Simulation summary

Q: What does DFT-PBEsol give for Lu2FeIn in P4/mmm (on the lattice of Sc2FeIn)?
A: The mean nearest-neighbor separation is 2.791 Å and the average nearest-neighbor distance at the 13-coordinate Lu site is 2.980 Å.